compound  symmetry  theory  result
Ac2 Ce1 Na3 Se6  C2/m  r2SCAN+rVV10  me* along b 9.6 m₀; electron effective mass me* at 21° to [101] 44 m₀
Ce1 N6 Sr3 Th2  C2/m  DFT-r2SCAN  effective electron mass at 5° to the c direction 2.9 m₀; electron mass in a direction 5° away from the perpendicular to the b–c plane 3.7 m₀; me* along b 3.9 m₀
C10H6F4O4  P2_1/c  r2SCAN+rVV10  me* along b 5.0 m₀; effective electron mass at 18° to the c direction 8.5 m₀; electron mass in a direction 18° away from the perpendicular to the b–c plane 19 m₀
C12H15Cl2O4P  P2_1  r2SCAN+rVV10  me* along b 4.7 m₀; conduction-band effective mass along the bc-plane normal 18 m₀
Ca2Co3O8  P63mc  r2SCAN+U  in-plane electron effective mass m*ab 1.7 m₀
C8H13NO3S  P2_1  r2SCAN+rVV10  electron effective mass along [10−1] 0.92 m₀; me* along b 1.6 m₀; electron effective mass me* at 14° to [101] 1.7 m₀
SrMg3GeN4  I41/a  DFT-r2SCAN  in-plane electron effective mass m*ab 0.26 m₀; c-axis electron effective mass 0.28 m₀
Cl6 Rb1 Ti2  C2/m  r2SCAN+U+rVV10  me* along b 3.4 m₀; me* along a 3.8 m₀
TbPaMoO6  P42nm  DFT-r2SCAN  in-plane electron effective mass m*ab 14 m₀; c-axis electron effective mass 8.1 m₀
C2 Cs2 Cu1 O6  Fdd2  DFT-r2SCAN  me* along b 4.1 m₀; c-axis electron effective mass 23 m₀
Cs3 O8 Sc1 Ta2  P-3m1  DFT-r2SCAN  in-plane electron effective mass m*ab 1.0 m₀; c-axis electron effective mass 13 m₀
Br3 Cl1 H2 Np2  P3m1  r2SCAN+rVV10  in-plane electron effective mass m*ab 19 m₀
Cl1 H2 O2 Y1  P2_1/m  r2SCAN+rVV10  electron effective mass me* at 7° to [101] 0.85 m₀; me* along b 0.97 m₀; electron effective mass me* at 11° to [10−1] 2.0 m₀
LiBi2TaS6  R3  DFT-r2SCAN  in-plane electron effective mass m*ab 1.6 m₀; c-axis electron effective mass 0.61 m₀
La1 Pu2 Rb3 Se6  C2/m  r2SCAN+rVV10  me* along a 8.4 m₀; me* along b 8.7 m₀
Ge1 O5 Pb1 Sr1  C2/c  DFT-r2SCAN  electron mass in a direction 18° away from the perpendicular to the b–c plane 0.45 m₀; electron effective mass perpendicular to that direction 0.40 m₀